Simulation summary

* Na2TiSb2O8 (C2/m): r2SCAN+rVV10 theoretical band gap E_g 2.3 eV
* K5CuO2S (P4/mmm): r2SCAN+rVV10 formation energy -1.2 eV/atom
* PbFCl-type calcium hydride bromide: derived from G0W0 with the Bethe-Salpeter equation (from r2SCAN) theoretical distance of the optical gap E_opt from 4.4 eV 1.72 eV
* GdBO2F2 (Cmcm): DFT-PBE largest atomic magnetic moment 6.80 Bohr magnetons, magnetization 0.00 T, energy by which FM order is favored over the best competing order -3 meV per magnetic atom
* TlCoMn3O8 (Cm): r2SCAN+rVV10 V/N 10 Å³/atom
* Mn6AlB2 (I4/mcm): DFT-r2SCAN magnetic moment per atom 0.0 Bohr magnetons per atom
* Cr4Sb3AsO16 (Fmmm): DFT-HSE06 HSE06 band gap reduction on ferromagnetic spin alignment 0.78 eV, HSE06 band gap in the ferromagnetic state 2.20 eV
* ordered Sr0.5Ca0.5Cu2S2 (P2/m): DD-r2SCANH with spin-orbit coupling theoretical band gap E_g 2.5 eV
* NaLi2AgS2 (Ibam): DFT-PBE calculated density 3.00 g cm⁻³, crystal binding energy relative to isolated atoms 3.15 eV/atom
* CaAgPb (P-6m2): DFT-r2SCAN calculated density 7.64 g cm⁻³, energy above the lowest-energy combination of other phases -33 meV/atom, crystal binding energy relative to isolated atoms 3.06 eV/atom, density of states at the Fermi level 0.25 per eV per atom
* K3BeF5 (P-43m): DFT-HSE06 theoretical band gap E_g 7.9 eV
* suredaite (PbSnS3): r2SCAN+rVV10 shear elastic modulus 23 GPa, Young's modulus 57 GPa
* Na2Pt3Si5 (Ibam): DFT-r2SCAN magnetic moment per atom 0.0 Bohr magnetons per atom
* Ca5NiZn2 (Fmmm): DFT-r2SCAN formation energy -0.1 eV/atom
* Yb2Al4O (P-6m2): DFT-r2SCAN compression modulus 67 GPa
* EuHg2 (P6/mmm): DFT-r2SCAN largest atomic magnetic moment 6.91 Bohr magnetons, magnetization 0.00 T, spin polarization ratio at the Fermi energy (absolute value) 0.0 %, energy by which FM order is favored over the best competing order -8 meV per magnetic atom